DFT results

| crystal | symmetry | system | theory | remark | result |
|---|---|---|---|---|---|
| vapor-phase elimination of atomic O from SnOCl to give SnCl | - | - | r2SCAN-D4//ωB97X-D3(BJ) | not checked against measurements | bond dissociation energy (BDE) at 0 K 3.57 eV |
| CoSi | P213 | Ru on Si's site | RPBE + defect scattering theory | not checked against measurements; only the initial slope, as a whole at.% may add far less; may not be converged with the cell's size; it's magnetic in only some functionals | residual resistivity per atomic percent in the dilute limit 1230 μΩ cm per at.% |
| bixbyite In2O3 | Ia-3 | Pt on In's site, S6-symmetric In site, charge +1, no free-carrier scattering, 1e20 defects/cm³ | r2SCAN + T-matrix and Boltzmann transport | this method missed its lab check on dopants that give free carriers; the defect's scattering is probably a little low | lattice contribution to the thermal conductivity at 200 K 21.0 W m-1 K-1; lattice contribution to the thermal conductivity at 400 K 9.25 W m-1 K-1; lattice contribution to the thermal conductivity at 600 K 6.18 W m-1 K-1 |
| wet-etch step in which HF and H₃O⁺ in water jointly break the Ta-O bond of the Ta₂O₅ cluster model TaO(OH)₂-OTaO(OH)₂ | - | explicit solvation by 3 extra waters, 1 molar etchant in preassociated form, bond from metal to entering group formed first | LC-ωPBE-D3(BJ)/SMD//B3LYP-D4 | this method missed its lab check; includes the metal's uptake of water; the metal may hold too few waters; forms with a further bridge, which can be much lower, were left out | ΔG(separated reactants → product complex) at 25 °C -96.6 kJ mol⁻¹ |
| Si-doped wurtzite ZnO with Si on 4.17% of cation sites and charge-compensating vacancies on 4.17% of cation sites | - | zero stress, one Zn₄₄Si₂O₄₈ special quasirandom structure (SQS), single-domain | r²SCAN | not checked against measurements | stiffness coefficient C11 184 GPa; stiffness coefficient C12 107 GPa; stiffness coefficient C13 94 GPa; stiffness coefficient C33 197 GPa; stiffness coefficient C44 36 GPa |
| the gas-phase insertion SiH2I2 + SiCl2 → SiHCl2SiHI2 | - | - | ωB97X-D3(BJ) | - | Hirshfeld charge on the less positive Si at the reaction site in the product 0.15 e; Hirshfeld charge on the more positive Si at the reaction site in the product 0.24 e |
| aqueous cleavage of the In-O bond of In(OH)2(H2O)-OZn(OH)(H2O)2 (a cluster model of an oxide of In, Ga, Zn or Sn, such as IGZO or ITO) by HF with H3O⁺ | - | explicit solvation by 3 extra waters, 1 molar etchant in preassociated form, bond from metal to entering group formed first | ωB97M-V/SMD//B3LYP-D4 | this method missed its lab check; in ωB97M-V/SMD it lies below a neighboring minimum, so is no barrier from that side; includes the metal's uptake of water; the metal may hold too few waters; forms with a further bridge, which can be much lower, were left out | ΔG(TS3, In–O cleavage) vs. separated reactants at 25 °C -77.1 kJ mol⁻¹ |
| a-Si₃N₄ slab terminated by NH₂ (4.3 nm⁻²) and NH (4.3 nm⁻²) | - | Hf(NO3)4 adsorbed, lateral cell area: 1.16 nm² | r2SCAN+rVV10 | one patch of a glass that a learned potential made; the slab has a lower form | d_min(Hf_molecule–N_surface) 2.28 Å; d_min(O_molecule–H_surface) 2.08 Å; maximum adsorption-induced Hf–O bond stretching in the molecule 6 %; Bader net charge of the adsorbate -0.22 e |
| surface dissociation step CH₃CH₂CH₂* + * → CH₃CH₂CH* + H* on N/Ti-terminated TiN(100) | - | - | harmonic transition-state theory on rev-vdW-DF2 | this method missed its lab check on barriers | log10(k1/s⁻¹), forward step, T = 200 °C -6.8; log10(k1/s⁻¹), forward step, T = 300 °C -3.5; log10(k1/s⁻¹), forward step, T = 400 °C -1.2; log₁₀(k_−1/s⁻¹), reverse step, per site with θ = 1 for each reacting adsorbate, T = 300 °C 7.7 |
| anatase-type TiO₂ with Sn occupying 5 of the Ti sites in 8 formula units | - | stress-free P2 structure, one SQS configuration, indexed on the ideal anatase cell with a ≤ b | r2SCAN+rVV10 | not checked against measurements; includes local shifts around the defects | average polar shift of Ti in the a direction 0.003 Å; mean Ti polar displacement along the b axis 0.003 Å; average polar displacement of Ti along c 0.000 Å; ionic polarization P_ion (nominal charges) 0.1 μC cm⁻² |
| gaseous IrF6 | - | - | ωB97X-D3(BJ) | - | magnitude of the dipole moment 0.00 D |
| cleavage of the Si–O bond by aqueous H₂PO₄⁻ in the Si(OSiH₃)₂F-OSiH₃ cluster model of SiO₂ | - | 3 additional explicit water molecules, 1 M etchant, associative pathway, not the lowest path found | ωB97M-V/C-PCM//B3LYP-D4 | this method missed its lab check | Δ‡G at 25 °C (greatest increase from the reactants or any preceding local minimum) 53.6 kJ mol⁻¹ |
| Si(100)-(2×1) slab, one OH plus one H per dimer, every OH on the same row side | - | etch step (*Si)2(*SiH)Si(OH) + HBr(g) → (*Si)2SiBr(OH) + *SiH2 (HBr breaking the Si-Si dimer bond), lateral cell area of 1.18 nm² | transition-state theory on ωB97M-V//r2SCAN+rVV10 with a CCSD(T) cluster correction | r2SCAN+rVV10 missed its lab check on barriers | log10 of the rate of passing over the activation barrier in s⁻¹ per available site, gas reactant at 1 Torr, 25 °C -11.0; log10 of the rate of passing over the activation barrier in s⁻¹ per available site, gas reactant at 1 Torr, 250 °C -5.2; log10 of the rate of passing over the activation barrier in s⁻¹ per available site, gas reactant at 1 Torr, 600 °C -2.0; log10 of the rate coefficient in s⁻¹ for crossing the activation barrier from the adsorbed state, 25 °C -6.4; log10 of the rate coefficient in s⁻¹ for crossing the activation barrier from the adsorbed state, 250 °C 2.0; log10 of the rate coefficient in s⁻¹ for crossing the activation barrier from the adsorbed state, 600 °C 6.4 |
| the aqueous cleavage of the Si-O bond of Si(OH)3-OH by HF | - | 2 further explicit waters, etchant at 1 mol/L, associative path | DLPNO-CCSD(T)/CBS//B3LYP-D4 plus ωB97M-V/SMD solvation | this method missed its lab check | reactant-complex free energy at 25 °C, referenced to the free reactants 27.0 kJ mol⁻¹; relative Gibbs free energy of TS1 (Si-F bond forming and 2 H transfers, 25 °C, separated reactants set to zero) 75.4 kJ mol⁻¹; ΔG(INT1, adduct) at 25 °C relative to separated reactants 61.9 kJ mol⁻¹; Gibbs free energy of the second intermediate (adduct) relative to the separated reactants at 25 °C 25.5 kJ mol⁻¹; ΔG(TS3, Si–O cleavage) vs. separated reactants at 25 °C 26.0 kJ mol⁻¹; ΔG(separated reactants → product complex) at 25 °C -5.6 kJ mol⁻¹ |
| gaseous Ni(dmap) | - | name: (1-dimethylamino-2-propoxo)nickel | B2GP-PLYP-D3(BJ)//ωB97X-D3(BJ) | not checked against measurements; spin-contaminated; an electronic state is unsure; a ground state's spin is unsure | EA_adiab 0.52 eV |
| binding of F⁻ to [ScF(H₂O)₅]²⁺ in aqueous solution to form [ScF₂(H₂O)₄]⁺ and H₂O | - | - | PBE0-D3(BJ)/SMD//B3LYP-D4 with 12 explicit outer waters | the same calculation in ωB97M-V/SMD missed its lab check; the method's mean absolute error on like measurements is 2.2 log units | log stability constant (log₁₀ K) at 25 °C 8.6 |
| free-standing (01-11) film of 6 cation layers cut from hexagonal (P-3m1) La2O3 | - | indexing cell 3.9 × 3.9 × 6.1 Å, biaxial strain: -2%, adsorbates: none | r2SCAN+rVV10 | not checked against measurements | average metal–oxygen bond distance for surface O bonded to 3 cations 2.33 Å; average Bader charge on surface O atoms bonded to 3 cations -1.36 e; average metal–oxygen bond distance for surface O bonded to 4 cations 2.34 Å; average Bader charge on surface O atoms bonded to 4 cations -1.34 e; average metal–oxygen bond distance for surface O bonded to 5 cations 2.66 Å; average Bader charge on surface O atoms bonded to 5 cations -1.44 e |
| rhombohedral O₃PbZr | R3c, #161 | - | GGA-PBEsol | not checked against measurements; the cell is polar, so this may be a frozen ferroelectric's response | static dielectric constant κ (at 0 K) 71 |
| gas-phase dissociative electron attachment e⁻ + ZnMe(NHMe) → Zn(NHMe) + CH3⁻ | - | - | r2SCAN-D4//ωB97X-D3(BJ) | not checked against measurements | 0 K thermochemical threshold energy 3.14 eV |
| the reaction W(CO)6* + O* → W(CO)5* + CO2* on W(110) | - | - | optB88-vdW//rev-vdW-DF2 | the same calculation in rev-vdW-DF2 missed its lab check; a lower minimum lies just before the saddle; DFT didn't follow the whole path | transition-state energy relative to the separately adsorbed reactants 0.02 eV |
| clean RuAl(110) surface | - | Mo atom (bonded to 5 Cl, and to Al of the surface) of intact adsorbed MoCl5, coverage 1.00 × 10¹⁴ cm⁻² | r2SCAN+rVV10 | at best metastable, as a reacted form is lower | minimum bond distance r_min(Mo–Cl) 2.35 Å; longest Mo–Cl bond length 2.45 Å; adsorbate–surface Mo–Al bond length 2.58 Å; height above the topmost non-hydrogen atom of the adsorbate-free surface 2.3 Å |
| Al₂O₃ (amorphous, 7.2 surface OH per nm²) | - | surface O atom (bonded to H, and to C of the adsorbate; donating an H bond to O; 1.1 Å below the adsorbate-free surface's top heavy atom) beside reacted C2H2 (turned into C2H3O (with OH from the slab, on Al)), coverage 0.90 × 10¹⁴ cm⁻² | PBEsol ΔSCF on r2SCAN+rVV10 geometries | one small patch, and a learned potential made the glass; the surface is metastable, as it has a lower form; other products may be lower | O 1s binding energy (referenced to the vacuum level of the adsorbate-free surface, calibrated to one measured line) 537.84 eV; XPS chemical shift of O 1s from the substrate component 1.80 eV |
| α-quartz O₂Si | P3₂21, #154 | phosphorus–boron defect pair (P_{Si}–B_{Si}), charge +1, spin 1/2, about C1 symmetry, nucleus: Si with 4 O at 1.59 to 1.67 Å, 1.67 Å from the atom with the most spin | HSE | - | site spin magnetisation (Voronoi-cell integration) -0.004 electrons; Ns↑ − Ns↓ in the atom's PAW sphere -0.002 electrons; spin-up minus spin-down p occupation in the atom's PAW sphere -0.005 electrons; d contribution to the site's PAW-sphere spin magnetisation 0.001 electrons |
| rutile TiO2 with 1 Sn for Ti in 8 formula units | - | (101) film clamped to the lattice of RuO2, space group P-1, the ideal rutile cell's axes, single domain at 0 K and fixed strain | DFT-LDA | the same calculation in r2SCAN+rVV10 missed its lab check; functionals disagree on whether it's polar; for one orientation of the dopants; undoped rutile TiO2 comes out much too soft | minimum principal static relative permittivity 122; middle principal value of the diagonalised static permittivity tensor 130; static dielectric constant εs (largest principal component) 360 |